Computed values

1. CHCHC on Si-terminated C54-TiSi2(111): rev-vdW-DF2 d(C_ads–Si_surf), shortest 1.83 Å, d(C_ads–Ti_surf), shortest 2.30 Å, d_max(C-C) within the adsorbate 1.44 Å, internal C-H bond length of the adsorbate 1.10 Å
2. amorphous-phase InGaZnO4, Zn atom (bonded to 3 O; to 4 O without the defect; 1.85 Å from the defect) at an O vacancy (charge 0; the missing O was bonded to 1 In and 2 Zn; nearest metals Zn at 1.9 Å, In at 1.9 Å, Zn at 2.3 Å, Ga at 2.8 Å and Ga at 3.0 Å): DFT-r2SCAN (remark: such values missed their lab check; a learned potential made the glass) QCC C_Q for Zn-67 22.3 MHz, asymmetry parameter η of the electric field gradient tensor 0.78
3. two-step (AB) thermal ALD of Mo on single-crystal Mo(110), A = MoO2I2, B = (CH3)3CNH2, doses: 10 Pa for 2 s then 100 Pa for 10 s, with 5 s purges: a mean-field microkinetic model on optB88-vdW//rev-vdW-DF2 (worse than guessing on published processes) (remark: this model missed its lab check; saturation is unsure, as dense layers rebuild the surface; no growth of Mo; that may be false, as this functional puts deposition too far uphill; not yet steady) net Mo loading per cycle at T = 200 °C 0.013 atoms/nm²
4. RuCp2 adsorbed on Si(111), with one CH3 on each top Si atom, undissociated, 0.87 molecules/nm²: HSE06-D3//r2SCAN+rVV10 (remark: not checked against measurements) ΔE_ads (negative means binding) -0.42 eV